Calculated properties

At the PBEsol+DMFT level, Zr_Nb in Cr2TaNbC4 (R-3m, rhombohedral) (1 in every 4 substituted) shows a largest long-lived d-shell local moment in the paramagnetic state of 1.102 μ_B and a maximum instantaneous local moment of a d shell of 2.154 μ_B. At the v2-sregTM level, a (110)-oriented BaSnNb2O8 surface (C2/m, monoclinic) (10.0 Å thick layer) shows an ionisation energy of 6.7 eV. According to DFT-HSE06, La2CuAuIn6 (Amm2, orthorhombic) has an average volume per atom of 25 Å³/atom. At the r2SCAN+rVV10 level, a sheet of ZrPtSSe3 (Cm) (1 layer) (remark: doubtful: it includes the strain energy of another functional's geometry) shows a formation energy per atom of -0.9 eV/atom. At the DFT-HSE06 level, a (110) film of Y4PtIn3 (about 10 Å thick (on the ordered crystal's own axes), with Lu for the outermost Y) shows a theoretical energy band gap of 0.0 eV. According to MACE-MPA-0 (machine-learned potential), Al substituting for Sn (5-fold site) in Ba3Au8Sn3 (P-1) (1 in 6) has a substitution energy E_sub of -0.2 eV. At the DFT-r2SCAN level, Al4N3P (P3m1, trigonal) shows a cell length a of 3.269 Å, a c of 10.76 Å, a crystallographic density Dx of 3.018 g cm⁻³, a mean distance to the closest neighbouring atom of 1.942 Å and a shortest interatomic distance of 1.893 Å. At the rVV10 level, Se substituting for S (site 1 of 3) in MoSTe (P3m1) (1 in 12) shows a substitution energy E_sub of 0.4 eV. At the DFT-r2SCAN level, BaMnF6 (R-3m) (remark: doubtful) shows a mh* (harmonic average over directions) of 4.696 m0. According to DFT-HSE06, S_Se in wurtzite magnesium selenide (dopant: S, 2.78%) has a cell length a of 4.223 Å, a c of 6.802 Å, a doped-site bond distance d_avg, averaged over the 4 nearest neighbours of 2.480 Å and a relative change in volume per atom of -0.417 %. At the MACE-MPA-0 (machine-learned potential) level, SnPb2TeO4Br2 (Amm2) shows an average volume per atom of 21 Å³/atom. According to SOGGA11, Bi_Ge in pyrite-type GeN2 (Pa-3, cubic) (1 in every 8 substituted) has a substitution energy E_sub of 5.1 eV. At the DFT-PBEsol level, a (010)-oriented Cu2CdGeS3Te surface (Cm, monoclinic) (15.8 Å thick layer) shows a theoretical energy band gap of 0.8 eV. According to DFT-r2SCAN, the (10-11) surface of LaV6Sn6 (P6/mmm) (12.7 Å film) has an E_surf of 1.4 J m-2. According to HSE12, the (101) facet of CuAlSe2 (copper aluminium diselenide) (P42/m, tetragonal) (4.2 Å thick layer) has a theoretical minimum vertical band gap of 3.260 eV. Experimentally, bulk CuAlSe2 (chalcopyrite, I-42d) has a band gap of 2.7 eV (298 K). At the r2SCAN+D3(BJ)-ATM level, V5Al3 (I4/mmm, tetragonal) shows a density of states within about 0.2 eV of the Fermi energy of 0.767 states/eV per atom. According to DD-RSH-CAM, neutral v_Cd (site 2 of 3) in Cd6S5Se (P31m, trigonal) (supercell size: 36 atoms) has a theoretical maximum gap around the Fermi energy of 1.493 eV and a maximum local spin moment of 0.462 μ_B. According to DFT-r2SCAN, the (11-20) surface of GaB3N3P (P3m1) (5.8 Å film) has an ionisation energy of 5.0 eV. At the rMS-RPBEl level, Ta3Mo3Si8 (Amm2, orthorhombic) (remark: doubtful: it includes the strain energy of another functional's geometry) shows a formation energy referenced to the I4/mmm phases of Mo3Si4 and Ta3Si4 of 2.878 meV per atom. According to rev-vdW-DF2, TeO2 (tellurium dioxide) (Pmc21, orthorhombic) has a strong-absorption edge at α = 10 × 10⁴ cm⁻¹ of 3.422 eV, a reflectance at 589 nm of 19.98 %, a refractive index n (λ = 589 nm) of 2.616, an absorption index k at 589 nm of 0.000, a refractive index n (λ = 193 nm) of 1.780 and an absorption index k at 193 nm of 1.815. Experimentally, TeO2 (phase not stated) has a refractive index of 2.26 (single crystal, at 630 nm, anomalous Bragg diffraction geometry). According to DFT-PBEsol, a neutral H interstitial in MnFeNi2 (P4/mmm) (32-atom cell) has a density of states within about 0.4 eV of the Fermi energy of 0.991 states/eV per atom, a total spin moment per cell of 0.000 μ_B and a maximum local spin moment of 2.796 μ_B. According to DFT-r2SCAN, Os3Pd4 (C2/m) has a cell length a of 8.695 Å, a cell length b of 3.827 Å, a c of 6.143 Å, a crystallographic density Dx of 16.35 g cm⁻³, a mean distance to the closest neighbouring atom of 2.638 Å and a cell angle beta (conventional cell) of 98.15 deg. According to DFT-PBEsol, a (001)-oriented Mn3Co2 surface (C2/c, monoclinic) (8.7 Å thick layer) (remark: doubtful) has a net magnetization of 0.8 Bohr magnetons per atom. According to r2SCAN+D3(BJ), Hf substituting for Ti in TiBrI2 (Amm2) (1 in 8) has a theoretical maximum gap around the Fermi energy of 0.427 eV and a theoretical HOMO-LUMO gap of 0.131 eV.